Calculated properties

crystal  case  theory  remark  result
bond scission of adsorbed CHCCHCO that gives CCCHCO* and H* on ruthenium (10$\bar{1}$1)  -  harmonic transition-state theory on rev-vdW-DF2  this method missed its lab check on barriers  lg(k$_{fwd}$/s⁻¹) at 200 °C 4.4; lg(k$_{fwd}$/s⁻¹) at 300 °C 6.0; lg(k$_{fwd}$/s⁻¹) at 400 °C 7.2; log10 of the backward rate constant in site⁻¹ s⁻¹ at 300 °C and unit coverages 6.1; log10 of the reactive sticking probability at 300 °C 0.0
elementary step *SiCl$_3$OCH(CH$_2$N(CH$_3$)$_2$)(CH$_3$) → *SiCl$_2$OCH(CH$_2$N(CH$_3$)$_2$)(CH$_3$) + *Cl over NiSi$_2$(111) (Si-terminated)  -  harmonic transition-state theory on r²SCAN+rVV10//rev-vdW-DF2  the same calculation in rev-vdW-DF2 missed its lab check on barriers  lg(k$_{fwd}$/s⁻¹) at 200 °C 4.7; lg(k$_{fwd}$/s⁻¹) at 300 °C 6.0; lg(k$_{fwd}$/s⁻¹) at 400 °C 6.9; log10 of the backward rate constant in site⁻¹ s⁻¹ at 300 °C and unit coverages -2.5; log10 of the reactive sticking probability at 300 °C -2.3
the reaction SiHCl* → SiCl* + H* on Ru/Si-terminated CsCl-type RuSi(110)  -  harmonic transition-state theory on optB88-vdW//rev-vdW-DF2  the same calculation in rev-vdW-DF2 missed its lab check on barriers  lg(k$_{fwd}$/s⁻¹) at 200 °C 9.3; lg(k$_{fwd}$/s⁻¹) at 300 °C 10.0; lg(k$_{fwd}$/s⁻¹) at 400 °C 10.5; log10 of the backward rate constant in site⁻¹ s⁻¹ at 300 °C and unit coverages 10.3
splitting of surface-bound IrCl into adsorbed iridium and chlorine atoms on Ir(111)  -  harmonic transition-state theory on rev-vdW-DF2  this method missed its lab check on barriers  lg(k$_{fwd}$/s⁻¹) at 200 °C 0.7; lg(k$_{fwd}$/s⁻¹) at 300 °C 2.8; lg(k$_{fwd}$/s⁻¹) at 400 °C 4.2; log10 of the backward rate constant in site⁻¹ s⁻¹ at 300 °C and unit coverages 10.8
surface decomposition of CH$_3$O* to CH$_3$* + O* on the Al termination of Al$_3$Ta(110)  -  harmonic transition-state theory on r²SCAN+rVV10//rev-vdW-DF2  the same calculation in rev-vdW-DF2 missed its lab check on barriers; a structure isn't fully relaxed  lg(k$_{fwd}$/s⁻¹) at 200 °C -1.2; lg(k$_{fwd}$/s⁻¹) at 300 °C 1.5; lg(k$_{fwd}$/s⁻¹) at 400 °C 3.4; log10 of the backward rate constant in site⁻¹ s⁻¹ at 300 °C and unit coverages -6.6
the reaction SiH3OCH(CH2N(CH3)2)(CH3)* → SiH2OCH(CH2N(CH3)2)(CH3)* + H* on Ni/Si-terminated NiSi(010) (axes b < a < c)  -  harmonic transition-state theory on r²SCAN+rVV10//rev-vdW-DF2  the same calculation in rev-vdW-DF2 missed its lab check on barriers; it probably has a faster way to split  lg(k$_{fwd}$/s⁻¹) at 200 °C 12.6; lg(k$_{fwd}$/s⁻¹) at 300 °C 12.7; lg(k$_{fwd}$/s⁻¹) at 400 °C 12.8; log10 of the backward rate constant in site⁻¹ s⁻¹ at 300 °C and unit coverages 4.6; log10 of the reactive sticking probability at 300 °C 0.0
Mo(C$_6$H$_6$)* → Mo* + C$_6$H$_6$* on Si-terminated MoSi$_2$(112) in its tetragonal structure  -  harmonic transition-state theory on r²SCAN+rVV10//rev-vdW-DF2  the same calculation in rev-vdW-DF2 missed its lab check on barriers; only an estimate, as no saddle converged  lg(k$_{fwd}$/s⁻¹) at 200 °C -10.4; lg(k$_{fwd}$/s⁻¹) at 300 °C -6.1; lg(k$_{fwd}$/s⁻¹) at 400 °C -3.1; log10 of the backward rate constant in site⁻¹ s⁻¹ at 300 °C and unit coverages 10.2
reaction NbH3(Cp)* → NbH3* + (Cp)* on Si-terminated NbSi2(10-12)  -  harmonic transition-state theory on optB88-vdW//rev-vdW-DF2  the same calculation in rev-vdW-DF2 missed its lab check on barriers; the surface itself rearranges; only an estimate, as no saddle converged  lg(k$_{fwd}$/s⁻¹) at 200 °C -17.2; lg(k$_{fwd}$/s⁻¹) at 300 °C -11.8; lg(k$_{fwd}$/s⁻¹) at 400 °C -8.0; log10 of the backward rate constant in site⁻¹ s⁻¹ at 300 °C and unit coverages 1.7
reaction Cu(acac)2* + O* → Cu(acac)* + CH3C(O)2CHC(CH3)O* on Cu(111)  acac: acetylacetonate  harmonic transition-state theory on RPBE//rev-vdW-DF2  the saddle is only one stage's, and another may be higher; DFT didn't follow the whole path  log10 of the forward rate constant in s⁻¹ at 200 °C, per site at unit coverages -2.0; log10 of the forward rate constant in s⁻¹ at 300 °C, per site at unit coverages 0.2; log10 of the forward rate constant in s⁻¹ at 400 °C, per site at unit coverages 1.7; log10 of the backward rate constant in site⁻¹ s⁻¹ at 300 °C and unit coverages 2.5
dissociation of adsorbed CHC into adsorbed C2 and H on Co/Si-terminated CoSi(100) at a preadsorbed Si coverage of 13.7 nm⁻²  supercell area of 1.17 nm²  harmonic transition-state theory on optB88-vdW//rev-vdW-DF2  the same calculation in rev-vdW-DF2 missed its lab check on clean surfaces' barriers  lg(k$_{fwd}$/s⁻¹) at 200 °C -5.8; lg(k$_{fwd}$/s⁻¹) at 300 °C -2.5; lg(k$_{fwd}$/s⁻¹) at 400 °C -0.1
elementary step Ti(C$_2$H$_5$)Cl$_3$(ads) + H(ads) → TiCl$_3$(ads) + C$_2$H$_6$(ads) on the Al-terminated (110) surface of Al$_3$Ti  -  harmonic transition-state theory on RPBE//rev-vdW-DF2  -  log10 of the forward rate constant in s⁻¹ at 200 °C, per site at unit coverages 7.3; log10 of the forward rate constant in s⁻¹ at 300 °C, per site at unit coverages 8.4; log10 of the forward rate constant in s⁻¹ at 400 °C, per site at unit coverages 9.2; log10 of the backward rate constant in site⁻¹ s⁻¹ at 300 °C and unit coverages -0.5
SiCl$_2$N(C(CH$_3$)(NCH$_3$))(CH$_3$)* → SiClN(C(CH$_3$)(NCH$_3$))(CH$_3$)* + Cl* on Si-terminated RhSi(011) (MnP-type, b < a < c)  -  harmonic transition-state theory on r²SCAN+rVV10//rev-vdW-DF2  the same calculation in rev-vdW-DF2 missed its lab check on barriers  lg(k$_{fwd}$/s⁻¹) at 200 °C 11.3; lg(k$_{fwd}$/s⁻¹) at 300 °C 11.5; lg(k$_{fwd}$/s⁻¹) at 400 °C 11.7; log10 of the backward rate constant in site⁻¹ s⁻¹ at 300 °C and unit coverages 6.1